Q: What does r²SCAN+rVV10 give for Cu/Cu(111), single adatom at a B-type step with alternating Cu and W edge atoms (remark: this method missed its lab check on metal adatoms; the adatom is partly embedded, or the surface buckles under it; the added element's arrangement is assumed)?
A: The adsorption energy at the step foot, relative to the free atom (negative = bound) is -4.143 eV.